Calculated properties

4H-SiC (P63mc), C on Si's site next to interstitial H, 4H polytype, charge 0, spin 1/2, on the hexagonal site of Si, about Cs symmetry, nucleus: C with 1 H at 1.09 Å and 3 Si at 1.85 Å, 2.74 Å from the atom with the most spin | PBEsol on HSE06 geometries | A_iso(¹³C): 42.8 MHz | axial component b of the carbon-13 hyperfine tensor (A∥ = a + 2b): 4.85 MHz | Voronoi spin population of the atom: 0.041 electrons
reaction of adsorbed Si₂H₆ with adsorbed Br to form adsorbed SiH₃SiH₂ and adsorbed HBr on the Si-terminated (111) surface of TiSi₂ in the C54 structure | RPBE//rev-vdW-DF2 | ΔE‡ from the separately adsorbed reactants: 1.03 eV